Computed values

PET-MAD-S 1.6 (machine-learned potential) gives magnesium cadmium telluride (MgCdTe2) (space group No. 115) an energy of formation of -0.84 eV/atom.
PBE predicts that platinum ruthenium nickel silicide (PtRuNi2Si4) (space group No. 6) has an energy of formation of -0.57 eV/atom.
r2SCAN+D3(BJ) gives Al2AsPS4Se4 (space group No. 81) (2 + 2 superlattice) (remark: doubtful: it includes the strain energy of another functional's geometry) an energy of formation of -0.53 eV/atom.
PW91 predicts that yttrium scandate (YScO3) (space group No. 194) (remark: doubtful: it includes the strain energy of another functional's geometry) has an energy of formation of -3.70 eV/atom.
r2SCAN predicts that NaLiSb2Se4 (space group Pmm2) (1 + 1 superlattice) has an energy of formation of -0.69 eV/atom.
PBE predicts that hafnium tungsten molybdenum silicide (Hf2WMoSi4) (space group No. 25) (remark: doubtful: it includes the strain energy of another functional's geometry) has an energy of formation of -0.26 eV/atom.
r2SCAN+rVV10 gives a sheet of WSeTe (remark: doubtful: it includes the strain energy of another functional's geometry) an energy of formation of -0.23 eV/atom.
PBE+D3(BJ) predicts that niobium molybdenum selenide (NbMoSe4) (space group No. 8) has an energy of formation of -0.76 eV/atom.